Simulation summary

## fluorinated (-111) surface of monoclinic ZrO2 with 18.0 F atoms per nm², ligand transfer F* + AlCl(CH3)2 → CH3* + AlFCl(CH3), which hands CH3 to a top Zr atom (originally bonded to 5 F and 3 O; already with 2 CH3 in place of as many F), A = 1.33 nm² per surface cell
RPBE//r²SCAN+rVV10 results
remark: not checked against measurements; the starting surface has a lower form; the surface is metastable, as it has a lower form
adsorption energy before reaction (negative if bound): 0.03 eV